With DFT (r2SCAN), we obtain for F on O's site in amorphous InGaZnO4 (cooled at 3 K/ps) (charge -1, as a fluoride ion, with two electrons trapped near it, with F bonded to Ga at 2.15 Å, In at 2.34 Å, In at 2.35 Å) (remark: a learned potential made the glass) a harmonic wavenumber of the highest localised defect vibration (host immobilised) of 287 cm^-1 and a Bader charge of that F of -0.82 e.